Within r2SCAN with HSE06 band edges, Ce on Zr's site in ZrO2 (space group Pca21) (remark: such peaks were too low in GaN; not checked against measurements) is found to have a photoluminescence peak energy for radiative recombination of a valence-band hole with the defect in charge state -1 of 2.93 eV.
Substitutional zirconium on the hafnium site in HfSiO$_{4}$ (space group I4$_{1}$/amd) was studied in r2SCAN with HSE06 band edges (remark: may be too deep; such peaks were too low in GaN), where its photoluminescence peak energy for radiative recombination of a valence-band hole with the defect in charge state -1 equals 5.80 eV.